Simulation summary

Crystal & Space group & Theory & ΔE$_{hull}$ [meV atom⁻¹] & ρ$_{calc}$ [g cm⁻³] & SOC-corrected formation energy [eV per atom] \\
\hline
tetragonal ordered Cs$_{0.8}$K$_{0.2}$At & #139 & r2SCAN+rVV10 & 46 & 4.67 & -1.434 \\